First-principles data

compound; symmetry; theory; result
Sn2MoWO10; Pm; DFT (r2SCAN); mean nearest-neighbour (NN) distance of molybdenum for a coordination number of 4 1.794 angstrom
MoReCr2O12; Pm, no. 6; rev-vdW-DF2; "mean nearest-neighbour (NN) distance of molybdenum for a coordination number of 4 1.868 angstrom; mean nearest-neighbour (NN) distance of rhenium for a coordination number of 4 1.847 angstrom"